Simulation summary

| crystal | space group | theory | average QTAIM charge of Cs [e] | average QTAIM charge of Y [e] | average QTAIM charge of Se [e] | average QTAIM charge of Cl [e] | average QTAIM charge of O [e] |
|---|---|---|---|---|---|---|---|
| CsY(SeO3)Cl2 | P21/c | r2SCAN+rVV10 | 0.88 | 2.28 | 2.10 | -0.80 | -1.22 |